Calculated properties

CrF3 (Pnma)
functional: r²SCAN+U
formation energy per atom: -3.04 eV atom⁻¹
experimental value: CrF3 (R-3c): formation enthalpy = -1173 kJ/mol (298 K)

LaGaAl (P3m1)
functional: r2SCAN
formation energy per atom: -0.67 eV atom⁻¹